DFT results

Within r²SCAN, an excess Ni atom in a SiC:H dielectric with 42% H (charge +1, Fermi level at mid-gap, mean over cells' lowest sites) (remark: not checked against measurements; the glass is a bond-switching model; the glass settled further in some cells) is found to have a dissolution energy relative to bulk Ni of 2.44 eV and a solution energy relative to an isolated Ni atom of -2.15 eV. an added B atom in a-Pd80Si20 (relaxed from the largest voids, mean over sites) was studied in RPBE on r2SCAN geometries (remark: not checked against measurements; a learned potential made the glass), where its dissolution energy relative to bulk B equals -0.22 eV and its E_sol(TS) of the lowest-barrier hop, ref. bulk B equals 0.30 eV. Within r²SCAN, K on Si's site in TiSi2 in Cmcm (the lowest of the inequivalent sites) (remark: not checked against measurements) is found to have a K impurity formation energy, referenced to bulk K and bulk Si of 5.47 eV. Within optB86b-vdW on r2SCAN geometries, an antimony-for-silicon substitution in titanium monosilicide (TiSi) in Pnma (rich limits set by the pure elements or spontaneous vacancies, ignoring other compounds) (remark: not checked against measurements) is found to have a dissolution energy of Sb from bulk Sb (Ti-rich) of 0.33 eV and a dissolution energy of Sb from bulk Sb (Si-rich) of 1.88 eV. Within PBEsol on rescaled r2SCAN geometries, interstitial F in Zr in P63/mmc (most stable site, F next to 6 Zr, F taken from HF with release of H2) (remark: not checked against measurements) is found to have an energy of solution ΔE_sol (ZPE not included) of -0.96 eV and a ΔE_sol (with r2SCAN ZPE correction) of -1.02 eV. Be on Ti's site in Ti in P63/mmc was studied in RPBE on r2SCAN geometries (remark: not checked against measurements), where its dissolution energy of Be, referenced to bulk Be equals 0.32 eV. A calcium-for-niobium substitution in niobium disilicide (NbSi2) in P6222 was studied in r²SCAN (remark: not checked against measurements), where its Ca impurity formation energy, referenced to bulk Ca and bulk Nb equals 3.31 eV. an extra Ag atom in amorphous Al3O3N (charge 0, mean over cells' lowest sites) was studied in DD-PBE0 on r2SCAN geometries (remark: not checked against measurements; a learned potential made the glass), where its solution energy relative to an isolated Ag atom equals 0.68 eV. Sodium at an interstitial site in dititanium nitride (Ti2N) in P42/mnm was studied in RPBE on r2SCAN geometries (remark: not checked against measurements), where its dissolution energy of Na, referenced to bulk Na equals 6.17 eV. Substitutional sodium in aluminum (Al) in Fm-3m was studied in PBEsol on r2SCAN geometries (remark: not checked against measurements), where its dissolution energy of Na, referenced to bulk Na equals 0.98 eV. Within PBEsol on r2SCAN geometries, Cd on Al's site in Ti2AlN in P63/mmc (remark: not checked against measurements) is found to have a Cd impurity formation energy, referenced to bulk Cd and bulk Al of 0.84 eV. An iridium-for-nitrogen substitution in Ta4N5 in I4/m (the lowest of the inequivalent sites, rich limits set by the pure elements or spontaneous vacancies, ignoring other compounds) was studied in r²SCAN (remark: not checked against measurements), where its dissolution energy of Ir from bulk Ir (Ta-rich) equals 1.92 eV and its dissolution energy of Ir from bulk Ir (N-rich) equals 3.48 eV. K on Ir's site in IrO2 in P42/mnm was studied in r²SCAN (remark: not checked against measurements), where its K impurity formation energy, referenced to bulk K and bulk Ir equals 2.96 eV. A tungsten-for-tantalum substitution in tantalum nitride (TaN) in P-62m (the lowest of the inequivalent sites, rich limits set by the pure elements or spontaneous vacancies, ignoring other compounds) was studied in optB86b-vdW on r2SCAN geometries (remark: not checked against measurements; may not be converged with the cell's size), where its dissolution energy of W from bulk W (Ta-rich) equals 1.83 eV and its dissolution energy of W from bulk W (N-rich) equals -0.85 eV. an added Rh atom in a-Sc2O3 (charge +2, Fermi level at mid-gap, mean over cells' lowest sites) was studied in r2SCAN+rVV10 on r2SCAN geometries (remark: not checked against measurements; a learned potential made the glass), where its dissolution energy relative to bulk Rh equals 2.18 eV and its solution energy relative to an isolated Rh atom equals -3.61 eV. an added Sn atom in a-LaAlO3 (charge +1, Fermi level at mid-gap, mean over cells' lowest sites) was studied in r²SCAN (remark: not checked against measurements; a learned potential made the glass), where its dissolution energy relative to bulk Sn equals 1.62 eV and its solution energy relative to an isolated Sn atom equals -1.51 eV. an added Rh atom in a-Zn2SiO4 (charge +2, Fermi level at mid-gap, mean over cells' lowest sites) was studied in HSE06 on r2SCAN geometries (remark: not checked against measurements; a learned potential made the glass), where its solution energy relative to an isolated Rh atom equals -3.24 eV. A tantalum-for-aluminum substitution in niobium trialuminide (NbAl3) in I4/mmm (the lowest of the inequivalent sites, rich limits set by the pure elements or spontaneous vacancies, ignoring other compounds) was studied in PBEsol on r2SCAN geometries (remark: not checked against measurements), where its dissolution energy of Ta from bulk Ta (Nb-rich) equals 0.82 eV and its dissolution energy of Ta from bulk Ta (Al-rich) equals 1.38 eV. Within r2SCAN+rVV10, one He atom in amorphous As2Se3 (at one cell's lowest site, centred 3.1 Å from the nearest atom of the undisturbed glass, closest contact He to As 3.20 Å) (remark: not checked against measurements; a learned potential made the glass) is found to have an E_sol (vs. free gas, < 0 if bound) of 0.03 eV and a ZPE correction to E_sol of 0.02 eV. Within PBEsol on r2SCAN geometries, an added Pt atom in a-Ru80P20 (relaxed from the largest voids, mean over sites) (remark: not checked against measurements; a learned potential made the glass) is found to have a dissolution energy relative to bulk Pt of 0.83 eV and an E_sol(TS) of the lowest-barrier hop, ref. bulk Pt of 2.14 eV. Within r2SCAN+rVV10 on r2SCAN geometries, an added Ni atom in a-AlN (charge +1, Fermi level at mid-gap, mean over cells' lowest sites) (remark: not checked against measurements; a learned potential made the glass) is found to have a dissolution energy relative to bulk Ni of 1.27 eV and a solution energy relative to an isolated Ni atom of -3.58 eV. Within optB86b-vdW on r2SCAN geometries, an osmium-for-nitrogen substitution in molybdenum mononitride (MoN) in Pnma (rich limits set by the pure elements or spontaneous vacancies, ignoring other compounds) (remark: not checked against measurements; the perfect host can distort, which makes this less sure) is found to have a dissolution energy of Os from bulk Os (Mo-rich) of 6.81 eV and a dissolution energy of Os from bulk Os (N-rich) of 7.89 eV. The bound B–vacancy pair, with the vacancy on the Si site, in trimolybdenum silicide (Mo3Si) in Pm-3n (B next to 12 Mo, including the vacancy's formation, B taken from B2H6 with release of H2, removed Si referred to the pure element) was studied in RPBE on rescaled r2SCAN geometries (remark: not checked against measurements), where its energy of solution ΔE_sol (ZPE not included) equals 1.98 eV and its ΔE_sol (with r2SCAN ZPE correction) equals 1.60 eV. Aluminum at an interstitial site in zirconium disilicide (ZrSi2) in Cmcm was studied in PBEsol on r2SCAN geometries (remark: not checked against measurements), where its dissolution energy of Al, referenced to bulk Al equals 2.63 eV. Within r²SCAN, a tantalum-for-tungsten substitution in ditungsten carbide (W2C) in P-31m (rich limits set by the pure elements or spontaneous vacancies, ignoring other compounds) (remark: not checked against measurements) is found to have a dissolution energy of Ta from bulk Ta (W-rich) of -1.18 eV and a dissolution energy of Ta from bulk Ta (C-rich) of -1.22 eV. an extra Co atom in amorphous SiO2 of low density (charge 0, mean over cells' lowest sites) was studied in PBEsol on r2SCAN geometries (remark: not checked against measurements; the glass is a bond-switching model), where its dissolution energy relative to bulk Co equals 3.75 eV and its solution energy relative to an isolated Co atom equals -2.07 eV. Within HSE06 on r2SCAN geometries, interstitial Y in amorphous SiOCN containing 11% H (charge 0, mean over cells' lowest sites) (remark: not checked against measurements; the glass is a bond-switching model; charge or spin leaves the guest in some cells) is found to have a solution energy relative to an isolated Y atom of -4.06 eV. W on Os's site in OsAl in Pm-3m (rich limits set by the pure elements or spontaneous vacancies, ignoring other compounds) was studied in optB86b-vdW on r2SCAN geometries (remark: not checked against measurements; may not be converged with the cell's size), where its dissolution energy of W from bulk W (Os-rich) equals 1.10 eV and its dissolution energy of W from bulk W (Al-rich) equals 0.37 eV. Within HSE06 on r2SCAN geometries, an extra Co atom in amorphous ZrO2 (charge +2, Fermi level at mid-gap, mean over cells' lowest sites) (remark: not checked against measurements; a learned potential made the glass) is found to have a solution energy relative to an isolated Co atom of -4.91 eV. Within r²SCAN, an extra Be atom in amorphous W50Si20N30 (relaxed from the largest voids, mean over sites) (remark: not checked against measurements; a learned potential made the glass) is found to have a dissolution energy relative to bulk Be of -0.37 eV. Within RPBE on r2SCAN geometries, Cr on Zr's site in ZrC in Fm-3m (remark: not checked against measurements) is found to have a Cr impurity formation energy, referenced to bulk Cr and bulk Zr of 3.36 eV. an added W atom in a-Si3N4 (charge +2, Fermi level at mid-gap, mean over cells' lowest sites) was studied in r²SCAN (remark: not checked against measurements; a learned potential made the glass; the guest binds to a flaw of the glass in some cells; the glass settled further in some cells), where its dissolution energy relative to bulk W equals 4.01 eV and its solution energy relative to an isolated W atom equals -3.92 eV.